DFT results

crystal, space group, case, functional, ⁶⁹Ga nuclear quadrupole coupling eQV_zz/h [MHz], N↑ − N↓ in the atom's Voronoi cell [electrons]
wurtzite GaN, P63mc, "Ca on Ga's site, charge +1, spin 1, about Cs symmetry, nucleus: Ga with 4 N at 1.92 to 1.96 Å, 1.96 Å from the atom with the most spin, mean of 4 alike", PBEsol on HSE06 geometries, 13.0, -0.001